Computed values

[DD-PBE0] H_i in a-In-Ga-Zn-O (In:Ga:Zn = 3:1:2), sample mean (remark: a learned potential made the glass; not checked against measurements; some of its traps are shallow in r2SCAN, and may ionise in a larger cell): transition level below conduction band (+1/-1, between each charge's most stable site) = -0.51 eV